Calculated properties

Compound, Space group, Case, Method, Remark, Result
Mg₂Nb₂O₇, No. 12, -, DFT (LDA), -, cell volume per atom 13.0 Å3/atom
In₃Pt₂, No. 12, -, DFT (LDA), -, electronic density of states near the Fermi level (within about 0.4 eV) 0.249 states/eV per atom
Pd₃Cu₂Ge, No. 65, -, DFT-PBEsol, -, electronic density of states near the Fermi level (within about 0.2 eV) 0.268 states/eV per atom
FrKBr₂, No. 166, -, HSE12, -, calculated electronic band gap 5.46 eV
LaTaN2Te, P4mm, -, DFT-r2SCAN, doubtful: the gap is so narrow that the bands may be inverted, CBM effective mass 0.41 m₀
Sc3PtNi2, P4/mmm, -, vdW-DF3-opt2, -, cell volume per atom 16.1 Å3/atom
ZrPdSn, No. 194, -, PET-OMAD-S (machine-learned potential), -, Debye temperature ΘD from the average sound velocity 300.6 K
MgHgZn₂Se₄, No. 121, -, PET-OMat-S+D3(BJ) (machine-learned potential), -, Hill-averaged shear modulus GH 19.53 GPa; Young's modulus (Voigt–Reuss–Hill average) 52.34 GPa; c11 68.23 GPa; c12 46.47 GPa; c13 47.14 GPa; c33 74.36 GPa
CaPtPb₂O₆, No. 65, +4.5% uniaxial strain parallel to [100], DFT-HSE06, without LO-TO splitting, maximum zone-center phonon frequency (no LO-TO splitting) 645 1/cm
Sr₂HgO₂Br₂, No. 12, -, DFT (LDA), doubtful, directionally averaged hole effective mass (harmonic mean) 2.414 m₀
Mo₂VSi₆, No. 21, fixed Ti₂VSi₆ cell, DFT (LDA), -, calculated electronic band gap 0.00 eV
AlYSn₂, No. 139, -, DFT-r2SCAN, -, cell volume per atom 23.6 Å3/atom